## NbVB2 (P21/m), P21/m order with 60% unlike pairs
PET-OMat-S (machine-learned potential) results
energy relative to the Amm2 order: 18.93 meV/atom

## Nb2Fe3Mo (R-3m)
HSE results
theoretical band gap: 0.0 eV

## PtCo₃Ni (No. 160), +1.5% strain along the [010] axis, no transverse cell relaxation
PBEsol+DMFT results
largest lasting moment of a d shell in the paramagnet: 1.085 μB
largest instantaneous moment of a d shell: 1.726 μB
mass enhancement of the quasiparticles: 2.616

## VCuCd2 (P4/mmm)
LDA (VWN) results
remark: not the ground state
density of states within about 0.2 eV of the Fermi level: 0.910 states/eV per atom
mean Fermi velocity: 2.781 10⁵ m/s
spin polarisation near the Fermi level: -20.80 %
largest spin moment on one atom: 1.502 μB